Computed values

compound & symmetry & method & result \\
\hline
LaZnAl & Imma & r²SCAN & wavelength of the reflectance dip 660 nm; reflectance at the local minimum of the reflection spectrum 62 % \\
Zr3IrPd2 & Cmmm & r²SCAN & electric field gradient Vzz at Pd 1.65 ×10²¹ V/m²; (Vxx − Vyy)/Vzz at the Pd site 0.66; absolute value of the nuclear quadrupole coupling constant of palladium 26.3 MHz; Pd NQR frequency ν_NQR (highest line) 7.36 MHz \\
Pt2CuGa & I4/mmm & r²SCAN & 11 component of the elastic stiffness tensor in Voigt notation 284 GPa; 12 component of the elastic stiffness tensor in Voigt notation 183 GPa; 13 component of the elastic stiffness tensor in Voigt notation 185 GPa; 33 component of the elastic stiffness tensor in Voigt notation 258 GPa; 44 component of the elastic stiffness tensor in Voigt notation 81.0 GPa; 66 component of the elastic stiffness tensor in Voigt notation 108 GPa \\
Ba2ScNpO6 & Fm-3m & r2SCAN shifted to the HSE06 gap & direct optical absorption onset E_onset at 10 μm⁻¹ 3.55 eV; direct contribution to the absorption coefficient at 589 nm 0.00 per μm; theoretical maximum power conversion efficiency of a 0.5 μm thick solar cell from direct absorption 1.4 % \\